In4Al3P4As3 (Cm), Ge substituting for P (site 3 of 4), 1 in 12 by r²SCAN+rVV10 -> substitution energy E<sub>sub</sub> 1.94 eV
BaCaRu<sub>2</sub>O<sub>8</sub> (#2), Cl<sub>O</sub> defect (4-fold site), sublattice concentration 1/24 by r²SCAN+D3(BJ) (remark: doubtful: it includes the strain energy of another functional's geometry) -> substitution energy E<sub>sub</sub> 0.67 eV
Ba<sub>4</sub>PtO<sub>6</sub> (#167), Rh<sub>Pt</sub> defect, sublattice concentration 1/4 by PET-OMat-S (machine-learned potential) -> substitution energy E<sub>sub</sub> -0.22 eV
V<sub>3</sub>B<sub>2</sub> (#127), As<sub>V</sub> defect (12-fold site), sublattice concentration 1/18 by PET-OMat-S (machine-learned potential) -> substitution energy E<sub>sub</sub> 1.92 eV
high-temperature hexagonal BaAl<sub>2</sub>O<sub>4</sub>, P<sub>O</sub> defect (5-fold site), sublattice concentration 1/24 by HSE06 hybrid DFT (remark: doubtful: it includes the strain energy of another functional's geometry) -> substitution energy E<sub>sub</sub> 6.86 eV
HfSnS<sub>4</sub> (#12), Cl<sub>S</sub> defect (next to 2 Hf and 1 Sn), sublattice concentration 1/24 by r²SCAN+rVV10 -> substitution energy E<sub>sub</sub> -1.14 eV
Ag<sub>2</sub>PdSn (#187), In<sub>Pd</sub> defect, sublattice concentration 1/9 by DFT-LDA (remark: doubtful: it includes the strain energy of another functional's geometry) -> substitution energy E<sub>sub</sub> -1.38 eV
NaMnBi (P4/nmm), Sn substituting for Bi, 1 in 8 by MS-B86bl (remark: doubtful: it includes the strain energy of another functional's geometry) -> substitution energy E<sub>sub</sub> 0.68 eV
AlB2-type MnB<sub>2</sub> (#191), Pd<sub>Mn</sub> defect, sublattice concentration 1/8 by DFT (PBEsol) (remark: not the ground state) -> substitution energy E<sub>sub</sub> 2.94 eV
CaPdSn (#157), Ag<sub>Pd</sub> defect (next to 6 Ca and 3 Sn), sublattice concentration 1/9 by r2SCAN meta-GGA -> substitution energy E<sub>sub</sub> 1.03 eV
pyrite-type PtP<sub>2</sub> (#205), Ni<sub>Pt</sub> defect, sublattice concentration 1/8 by MACE-MPA-0 (machine-learned potential) -> substitution energy E<sub>sub</sub> 1.42 eV
CoNi<sub>4</sub>Si<sub>10</sub> (#12), Ge<sub>Si</sub> defect (site 1 of 5), sublattice concentration 1/30 by DFT-LDA (remark: doubtful: it includes the strain energy of another functional's geometry) -> substitution energy E<sub>sub</sub> 0.59 eV